Calculated properties

## RbPdF6, (11-20)-oriented film, thickness: approx. 8 Å, indexing: ordered cell, substitution: Cl for outermost F
DFT (PBEsol) results
remark: doubtful: the average over energy may be far from the value at the Fermi level itself, and can even change the other way
density of states within about 0.2 eV of the Fermi energy: 0.699 states/eV per atom